TiBrCl (P4/nmm, #129) was studied in LDA, where its formation energy equals -1.22 eV atom⁻¹.
A two-dimensional (2D) nanosheet of Pt3SeS5 (R3, #146) (1 layer) was studied in MACE-MPA-0+D3(BJ) (machine-learned potential), where its formation energy equals -0.29 eV atom⁻¹.
Within PET-OMat-S (machine-learned potential), ordered PtGe0.5Si0.5 (P21/m, #11) is found to have a formation energy of -0.57 eV atom⁻¹.
Within PET-OMAD-S (machine-learned potential), Zr4C3N (Pm-3m, #221) is found to have a formation energy of -1.25 eV atom⁻¹.